formula, space group, case, method, remark, result
Sr2CaLaIr, P4/mmm, "neutral Ir vacancy, 30-atom cell", MS-PBEl, -, average DOS within approximately ±0.4 eV of the Fermi level 0.913 states/eV per atom
ZrCo4Ge6, I-42m, "(100) surface, 9.2 Å film", DFT-PBEsol, -, average DOS within approximately ±0.2 eV of the Fermi level 0.687 states/eV per atom
rhombohedral Sc4Au3In, "R-3m, rhombohedral", -, DFT-PBEsol, -, ΔH_f -0.75 eV/atom
(11-20)-oriented trigonal GaAlNP surface, "P3m1, trigonal", t_film = 5.2 Å, DFT-PBEsol, -, ⟨d_NN⟩ 1.974 Å; z_max − z_min of the slab's atomic positions 4.315 Å; closest atom–atom distance 1.803 Å
(010)-oriented monoclinic Ta2VO6 surface, "C2/m, monoclinic", t_film = 5.6 Å, DFT-r2SCAN, doubtful: two programs disagree under PBEsol, magnetization M 0.33 μ_B/atom
(001)-oriented orthorhombic YAgSe2 surface, "P212121, orthorhombic", t_film = 6.8 Å, r2SCAN+rVV10+SOC, -, electron affinity (EA) 3.92 eV
(101)-oriented tetragonal Ni5Cu surface, "P4/mmm, tetragonal", t_film = 4.8 Å, PBEsol+SOC, -, average DOS within approximately ±0.2 eV of the Fermi level 1.748 states/eV per atom; maximum atom-resolved spin moment 0.739 Bohr magnetons; largest absolute orbital contribution to an atom's magnetic moment 0.101 Bohr magnetons
(10-11)-oriented quartz-type germania surface, -, t_film = 13.8 Å, PBEsol+D3, -, IP 7.59 eV
tetragonal Hf5Fe2Au, "I4/mcm, tetragonal", "Nb-on-Hf substitution (14-fold site), site fraction 1/20", DFT-r2SCAN, -, a 7.162 Å; c 11.35 Å; average distance from the impurity site to the 14 nearest atoms 2.977 Å; ΔV_atom/V_atom -0.569 %
γ-gallium selenide, "R3m, rhombohedral", "Te-on-Se substitution (site 2 of 2), site fraction 1/14", rev-vdW-DF2, -, ΔE_sub 0.57 eV
(100)-oriented tetragonal Y5SnSe4 surface, "I4/m, tetragonal", t_film = 4.6 Å, DFT-HSE06, -, computed energy band gap 0.00 eV
(001)-oriented cubic Pd4Al surface, "P213, cubic", t_film = 9.9 Å, DFT-PBEsol, -, WF 4.73 eV